Calculated properties

According to r2SCAN+rVV10, for the best-conducting or the mean polarisation, TlB4N4 (P2/m) has a photon energy at which the interband ε_2 reaches 1 for the best-conducting or the mean polarization of 0.99 eV and a lowest plasmon energy ħω_p (highest-conductivity or averaged polarization) of 2.72 eV.
At the r2SCAN+rVV10, for the best-conducting or the mean polarisation level, Y4N3S (R-3m) shows a photon energy at which the interband ε_2 reaches 1 for the best-conducting or the mean polarization of 0.36 eV and a lowest plasmon energy ħω_p (highest-conductivity or averaged polarization) of 1.70 eV.
According to r2SCAN, for the best-conducting or the mean polarisation, Sc3S4 (Cmmm) has a photon energy at which the interband ε_2 reaches 1 for the best-conducting or the mean polarization of 2.65 eV and a lowest plasmon energy ħω_p (highest-conductivity or averaged polarization) of 1.40 eV.
According to r2SCAN, for the best-conducting or the mean polarisation, 2H-niobium(IV) selenide has a photon energy at which the interband ε_2 reaches 1 for the best-conducting or the mean polarization of 0.96 eV.